Simulation summary

| formula | symmetry | theory | volume [Å³ per atom] |
|---|---|---|---|
| BiPt2ScO8 | C2/m | r2SCAN | 12.0 |
| WAg$_{2}$Se$_{4}$ | I-42m, #121 | r²SCAN+rVV10 | 26.6 |